Computed values

We ran r2SCAN on Ni₃ZnGa₂ (P6/mmm) and found that its crystallographic density Dx is 7.60 g/cm³, its formation energy ΔEcp relative to the most competing phases is 63 meV atom⁻¹, its E_coh is 3.80 eV/atom and its density of states at the Fermi level is 0.37 per eV per atom. We ran r2SCAN on a Cs₂NaFeF₆(110) slab (Fm3̄m) and found that its γ_surf is 0.42 J m⁻².